zircon-type BiVO₄ by DFT-LDA -> ΔHf -2.3 eV atom⁻¹
tetragonal Mo4 Nb1 Ta7 (space group I4/mmm, tetragonal) by BEEF-vdW -> ΔHf -0.1 eV atom⁻¹